Formula	Space group	Case	Functional	Result
Sc4Ag2ZnAl	R-3m	neutral silver on the scandium site (Ag_Sc) (14-fold site), 32-atom cell	DFT (r2SCAN)	DOS within ~0.4 eV of EF 0.731 states/eV per atom
MgPd14In	P4/mmm	neutral vacant palladium site (Va_Pd) (site 1 of 5), 32-atom cell	hybrid DFT (HSE06)	DOS within ~0.4 eV of EF 0.766 states/eV per atom
KSrNb2O6	Cmmm	oxygen-site sulfur (S_O) (site 2 of 2), 1 in 18	DFT (r2SCAN)	DOS within ~0.4 eV of EF 0.183 states/eV per atom
MgSc2Hf	R-3m	neutral scandium on the hafnium site (Sc_Hf), 36-atom cell	hybrid DFT (HSE06)	DOS within ~0.4 eV of EF 0.835 states/eV per atom
Ti2Ru4PtAl3	R3m	neutral Ru vacancy (site 2 of 4), 30-atom cell	r2SCAN+SOC	DOS within ~0.4 eV of EF 0.370 states/eV per atom
HfZr3Co4Ni4Zn4	P-43m	-	r2SCAN+rVV10	DOS within ~0.4 eV of EF 0.690 states/eV per atom; ΔE_mix vs. F-43m ZrCoNiZn and F-43m HfCoNiZn 0.351 meV atom⁻¹
MgAg2Sn	P4/mmm	neutral tin on the silver site (Sn_Ag), 32-atom cell	hybrid DFT (HSE06)	DOS within ~0.4 eV of EF 0.278 states/eV per atom
ScRu6P4	P-6m2	neutral Ru vacancy (4-fold site), 33-atom cell	AM05	DOS within ~0.4 eV of EF 0.527 states/eV per atom